First-principles data

* vacuum-separated Hf<sub>0.5</sub>Zr<sub>0.5</sub>O<sub>2</sub> (111) slab containing 5 cation planes and constructed from the non-centrosymmetric orthorhombic structure (space group Pca2_1), spontaneous polarization along c, Hf/Zr/Hf/Zr plane sequence, top and bottom surfaces each with 1 HCl added per 45 Å²: r2SCAN+rVV10 (remark: not checked against measurements) mean bond length of oxygen with 4 cation neighbours on the positively polarised face 2.17 angstrom, average Bader charge of O_4c on the P+ surface -1.34 e, mean bond length ⟨d⟩ between OH and its 2 cation neighbours on the face with positive bound charge 2.18 angstrom, Bader charge averaged over OH species bonded to 2 cations at the surface with positive bound charge -0.72 e
* vacuum-separated HfO<sub>2</sub> (111) slab containing 4 cation planes and constructed from the non-centrosymmetric orthorhombic structure (space group Pca2_1), P<sub>s</sub> along c, 1 × (F⁻ adsorbed on the + face, F replacing O on the − face) per cell of area 45 Å²: r2SCAN+rVV10 (remark: not checked against measurements) mean bond length of oxygen with 4 cation neighbours on the positively polarised face 2.17 angstrom, average Bader charge of O_4c on the P+ surface -1.35 e